Computed values

formula & case & method & remark & electron-impact ionization rate coefficient (Maxwellian electrons, kT = 2 eV) [m³/s] & electron-impact ionization rate coefficient (Maxwellian electrons, kT = 3 eV) [m³/s] & electron-impact ionization rate coefficient (Maxwellian electrons, kT = 5 eV) [m³/s] & electron-impact ionization rate coefficient (Maxwellian electrons, kT = 10 eV) [m³/s] \\
\hline
gaseous SiHMe(OEt) & name: ethoxohydrido(methyl)silicon & binary-encounter-Bethe (BEB) theory on Hartree-Fock orbitals with an ωB97M-V threshold & not checked against measurements & 5.4e-16 & 3.2e-15 & 1.8e-14 & 9e-14 \\
gaseous GeCl2(SMe2) & name: dichloro(dimethyl sulfide)germanium & binary-encounter-Bethe (BEB) theory on Hartree-Fock orbitals with an ωB97M-V threshold & not checked against measurements & 5.7e-16 & 4.4e-15 & 2.8e-14 & 1.4e-13 \\
gaseous Zn(OH)(hfac) & name: (hexafluoroacetylacetonato)(hydroxo)zinc & binary-encounter-Bethe (BEB) theory on Hartree-Fock orbitals with an ωB97M-V threshold & not checked against measurements & 1.3e-16 & 1.3e-15 & 1.1e-14 & 7.6e-14 \\
gaseous LaI3 & name: lanthanum triiodide & binary-encounter-Bethe (BEB) theory on Hartree-Fock orbitals with an ωB97M-V threshold & not checked against measurements; Hartree-Fock's electronic state may differ from DFT's & 1.1e-15 & 8.2e-15 & 4.6e-14 & 1.9e-13 \\
gaseous Fe(CO) & name: carbonyliron & binary-encounter-Bethe (BEB) theory on Hartree-Fock orbitals with an ωB97M-V threshold & not checked against measurements; Hartree-Fock's electronic state may differ from DFT's; a ground state's spin is unsure & 9.8e-16 & 4.3e-15 & 1.6e-14 & 5.9e-14 \\
gaseous TaH2Cl2 & name: dichlorodihydridotantalum & binary-encounter-Bethe (BEB) theory on Hartree-Fock orbitals with an ωB97M-V threshold & not checked against measurements; Hartree-Fock's electronic state may differ from DFT's & 3e-16 & 2.3e-15 & 1.5e-14 & 8.1e-14 \\
gaseous MoBr2(CO)2 & name: dibromodicarbonylmolybdenum & binary-encounter-Bethe (BEB) theory on Hartree-Fock orbitals with an ωB97M-V threshold & not checked against measurements; Hartree-Fock's electronic state may differ from DFT's & 4.8e-16 & 3.8e-15 & 2.4e-14 & 1.2e-13 \\
gaseous SiH(OMe)2 & name: hydridodimethoxosilicon & binary-encounter-Bethe (BEB) theory on Hartree-Fock orbitals with an ωB97M-V threshold & not checked against measurements & 4.1e-16 & 2.5e-15 & 1.4e-14 & 7.4e-14 \\
gaseous Al(O)H & name: hydridooxoaluminium & binary-encounter-Bethe (BEB) theory on Hartree-Fock orbitals with an ωB97M-V threshold & not checked against measurements & 2.1e-16 & 1.6e-15 & 9.3e-15 & 4.3e-14 \\
gaseous Cu(acac)(OH2) & name: (acetylacetonato)(aqua)copper & binary-encounter-Bethe (BEB) theory on Hartree-Fock orbitals with an ωB97M-V threshold & not checked against measurements; its ionization threshold is unsure; Hartree-Fock's electronic state may differ from DFT's & 7.3e-16 & 4.2e-15 & 2.3e-14 & 1.2e-13 \\
gaseous CrMe & name: methylchromium & binary-encounter-Bethe (BEB) theory on Hartree-Fock orbitals with an ωB97M-V threshold & not checked against measurements; Hartree-Fock's electronic state may differ from DFT's & 6.4e-16 & 3.3e-15 & 1.5e-14 & 6.1e-14 \\
gaseous BH2(iPr) & name: isopropylborane & binary-encounter-Bethe (BEB) theory on Hartree-Fock orbitals with an ωB97M-V threshold & not checked against measurements & 1.5e-16 & 1.5e-15 & 1.2e-14 & 6.9e-14 \\